Simulation summary

AuICl₄ [C2/c, No. 15] was studied in r²SCAN+rVV10, where its E_form equals -0.36 eV/atom.
Within r²SCAN, Hf₄W₂Al₃C₃ [C2/c, No. 15] is found to have an EFG Vzz (W) of -3.54 ×10²¹ V/m² and a η of the EFG at W of 0.55.
BaGeWO6 [P-31c] was studied in r²SCAN, where its G equals 42.5 GPa, its modulus of elasticity equals 112 GPa, its negative ratio of transverse to axial strain equals 0.32, its density equals 6.21 g cm⁻³, its bulk modulus equals 94.9 GPa and its universal anisotropy factor AU equals 1.8.
Within r²SCAN+rVV10, Bi₂SnSe₄ [Cmcm, No. 63] is found to have a number of electrons in occupied 6s states per Bi atom of 2.0, a band center ε_6s − E_VBM of occupied Bi states of -10.36 eV, a number of electrons in occupied 6p states per Bi atom of 2.3, a number of electrons in occupied 5s states per Sn atom of 1.9, a band center ε_5s − E_VBM of occupied Sn states of -5.59 eV and a number of electrons in occupied 5p states per Sn atom of 1.7.